We ran GFN1-xTB (tight binding) on GaAl5P6 (Cm) (+2% biaxial strain in the (100) plane) and found that its cell volume per atom is 22 A^3/atom.
We ran PET-OMAD-S (machine-learned potential) on BeTe (Fm-3m) and found that its cell volume per atom is 19 A^3/atom.